tetragonal V$_3$P (vanadium phosphide) (space group P4$_2$/n), (100) face / r2SCAN meta-GGA / surface energy 2.65 J/m2
cubic ZrRh$_3$B (zirconium rhodium boride) (space group Pm-3m), (111) face / r2SCAN meta-GGA / surface energy 2.19 J/m2
orthorhombic Y-Ru-Ga compound Y$_3$Ru$_2$Ga$_9$ (space group Immm), (100) face / r2SCAN meta-GGA / surface energy 1.45 J/m2
GdVO4 (space group I41/amd), (310) surface / r2SCAN meta-GGA / surface energy 0.77 J/m2
hexagonal Co-In-Sn compound Co$_3$InSn$_2$ (space group P6/mmm), (20-21) face / r2SCAN+rVV10 / surface energy 1.53 J/m2
Nb2SbO6F (space group Imma), (110) surface / r2SCAN meta-GGA (remark: perhaps lowered by a distortion) / surface energy 0.78 J/m2
Pd$_9$Mn$_2$Y(201) surface (space group P4/mmm) / r2SCAN meta-GGA / surface energy 1.71 J/m2
orthorhombic Ta-Ru compound TaRu$_2$ (space group Pnma), (100) face / r2SCAN meta-GGA / surface energy 3.00 J/m2
chalcopyrite copper gallium telluride (space group I-42d), (111) face / r2SCAN+rVV10 (remark: may be polar) / surface energy 0.61 J/m2
orthorhombic Sc$_7$Rh$_2$Se$_2$ (scandium rhodium selenide) (space group Imm2), (001) face / r2SCAN meta-GGA / surface energy 1.10 J/m2
monoclinic BiSc$_3$S$_6$ (bismuth scandium sulfide) (space group P2$_1$/m), (30-1) face / r2SCAN+rVV10 / surface energy 0.63 J/m2
orthorhombic CaCuAs (calcium copper arsenide) (space group Pnma), (101) face / r2SCAN meta-GGA / surface energy 0.76 J/m2
MoAl4 (space group Cm), (11-1) surface / r2SCAN meta-GGA / surface energy 1.56 J/m2
rhombohedral La$_4$SiO$_2$ (space group R-3m), (11-23) face / r2SCAN+rVV10 / surface energy 0.81 J/m2
monoclinic Ag$_2$P$_3$ (silver phosphide) (space group C2/m), (001) face / r2SCAN meta-GGA / surface energy 0.71 J/m2
orthorhombic LiAsF$_6$·H$_2$O (space group Imma), (301) face / r2SCAN+rVV10 / surface energy 0.36 J/m2
cubic Mn-Ru compound Mn$_3$Ru (space group Fm-3m), (331) face / r2SCAN meta-GGA / surface energy 2.02 J/m2
CaCu3S3 (space group R-3), (0001) surface / r2SCAN meta-GGA / surface energy 0.35 J/m2
GeAs3S6 (space group R3), (11-26) surface / r2SCAN+rVV10 / surface energy 0.24 J/m2
monoclinic LaZnGe$_2$ (lanthanum zinc germanide) (space group P2$_1$/m), (111) face / r2SCAN meta-GGA / surface energy 0.67 J/m2
rhombohedral Ti-Nb-Mo compound TiNb$_4$Mo$_3$ (space group R-3m), (10-17) face / DFT (PBEsol) / surface energy 2.90 J/m2
cubic Sc-Ru-In compound Sc$_2$RuIn (space group Fm-3m), (110) face / r2SCAN meta-GGA / surface energy 1.32 J/m2
tetragonal W-Ni-Al compound WNi$_6$Al (space group P4/mmm), (112) face, ISPIN = 1 / r2SCAN meta-GGA / surface energy 2.21 J/m2
Sn2P2S6 (space group P21/c), (021) surface / r2SCAN+rVV10 / surface energy 0.28 J/m2
tetragonal Zr-Ni compound Zr$_2$Ni (space group I4/mmm), (110) face / r2SCAN meta-GGA / surface energy 1.72 J/m2
monoclinic As$_2$TeS$_2$ (space group C2/m), (101) face / r2SCAN+rVV10 / surface energy 0.22 J/m2
triclinic Al$_{11}$O$_{15}$N (space group P1), (001) face / r2SCAN meta-GGA / surface energy 1.58 J/m2
monoclinic Fe$_{13}$Ge$_2$ (iron germanide) (space group C2/m), (11-1) face / r2SCAN meta-GGA / surface energy 2.32 J/m2
orthorhombic Y$_2$Ni$_3$Si$_5$ (yttrium nickel silicide) (space group Ibam), (010) face, ISPIN = 1 / r2SCAN meta-GGA / surface energy 1.53 J/m2
monoclinic Hg-In-Bi compound Hg$_2$InBi$_5$ (space group Cm), (20-1) face / r2SCAN+rVV10 / surface energy 0.43 J/m2
Sc2Zr5O13 (space group P1), (2-11) surface / r2SCAN meta-GGA / surface energy 1.08 J/m2
cubic Fe-Zn compound FeZn$_7$ (space group Fm-3m), (110) face / r2SCAN meta-GGA / surface energy 1.04 J/m2